Computed values

1. hexagonal YBiSc2O6 (P-6m2, hexagonal), 2:2 superlattice: DFT (PBE) formation energy -2.93 eV atom⁻¹
2. trigonal HfSSe (P3m1, trigonal): PET-MAD-S 1.6+D3(BJ) (machine-learned potential) volume 23.6 A^3/atom